ZnCsAs(010) surface [C2/m], 6.3-Å-thick slab | HSE06 | surface energy 0.4 J/m²
Al2GaN2As [P3m1], Hg atom occupying an Al lattice site (site 3 of 4), site fraction 1/16 | r2SCAN (remark: doubtful) | energy of substitution 3.5 eV
Sn2TiZr2Se10 [C2/m], neutral Se vacancy (next to 1 Ti and 2 Zr), relative to the pure elements, supercell of 30 atoms | rVV10 | E_f 2.1 eV
Sr4SbTe3 [Pm-3m] | r2SCAN | a-axis length 6.712 Å